First-principles data

[HSE06 on r²SCAN+rVV10 geometries] tetragonal (P42/nmc) ZrO2 with Sc on 6.25% of the cation sites and Nb on 6.25% of the cation sites, stress-free, one quasi-random Zr28Sc2Nb2O64 cell (remark: not checked against measurements): highest occupied level relative to that of the polar Pca2_1 phase, aligned at the anions = -0.17 eV, conduction band minimum relative to that of the polar Pca21 phase (aligned at the anions) = 0.02 eV
[harmonic transition-state theory on rev-vdW-DF2] Al(CH3)3(a) + MoF6(a) → Al(CH3)3F(a) + MoF5(a) on a Mo(321) surface (remark: this method missed its lab check on barriers; a bond is so stretched that an adsorbate may be little more than its pieces; only an estimate, as no saddle converged; a reactant or product has no intact minimum): log10(k_rev/s⁻¹) at 300 °C, per site at unit coverages = -2.3
[HSE06 on r²SCAN geometries] interstitial Mo atom in organosilicate glass (SiCOH) with a single methyl group per Si, +1 charge state, Fermi level at the middle of the gap, averaged over supercells using the most stable site in each (remark: not checked against measurements; the glass is a bond-switching model): solution energy relative to a free molybdenum atom = -0.90 eV
[r2SCAN meta-GGA] α-quartz SiO2 [P3_221], Si-site Au, net spin moment: 2 μB for charge +1, 1 μB for charge 0: mass-weighted displacement ΔQ between charge states +1 and 0 = 5.33 amu^½ Å, maximum ionic displacement between the +1 and 0 charge states = 0.72 Å
[PBEsol on HSE06 geometries] 4H-SiC [P6_3mc], Si-site Fe, 4H polytype, charge +2, spin 1, on the hexagonal site of Si, about C3v symmetry, nucleus: Si with 4 C at 1.87 to 1.92 Å, 3.11 Å from the atom with the most spin, mean of 9 alike (remark: may be spin-contaminated; the isotropic part lacks core polarization): A_iso(²⁹Si) = -9.00 MHz, axial spin-dipolar term b of the ²⁹Si A-tensor (A∥ = a_iso + 2b) = -1.59 MHz
[harmonic transition-state theory on rev-vdW-DF2] the reaction CH3C(O)2CHC(CH)O* → CH3C(O)2CC(CH)O* + H* on Ru(10-15) (remark: this method missed its lab check on barriers): log₁₀ of the forward rate constant kf (s⁻¹) at 200 °C = 9.1, log₁₀ of the forward rate constant kf (s⁻¹) at 300 °C = 9.8, log₁₀ of the forward rate constant kf (s⁻¹) at 400 °C = 10.3, log10(k_rev/s⁻¹) at 300 °C, per site at unit coverages = 5.9
[transition-state theory on rev-vdW-DF2//r²SCAN+rVV10 (no better than guessing on published processes)] clean Cu(111) vs. SiOCH modelled as methylated a-SiO2 with 2.8 Si-CH3/nm² and 1.4 OH/nm², initial uptake of RuO4 after the inhibitor butanoic acid (100 Pa; a layer with a one-molecule gap in each cell wherever it stays, which leaves SiOCH with none), precursor pressure of 10 Pa (remark: this method missed its lab check on sticking probabilities; first steps on ideal surfaces, not a film's selectivity; one patch of a glass that a learned potential made; the slab may have a lower form; this approach missed its lab check on selectivity; uptake on Cu(111) is rough; uptake on SiOCH may be too low): log10 of the ratio of the uptake rate on Cu(111) to that on SiOCH at 150 °C = 12.6, log10 of the ratio of the uptake rate on Cu(111) to that on SiOCH at 250 °C = 10.4, log10 of the ratio of the uptake rate on Cu(111) to that on SiOCH at 350 °C = 10.6
[DD-PBE0 on r²SCAN geometries] added Ba atom in a-Al2O3, Fermi level at the middle of the band gap (remark: not checked against measurements; a learned potential made the glass): energetically favoured charge state = 2 e